Calculated properties

GaPtTi6 [Pm-3] by PET-MAD-S 1.6 (machine-learned potential) => bulk modulus 129 GPa